Calculated properties

compound; symmetry; theory; computed energy band gap [eV]
SrMnC; P4/nmm; hybrid DFT (HSE06); 0.00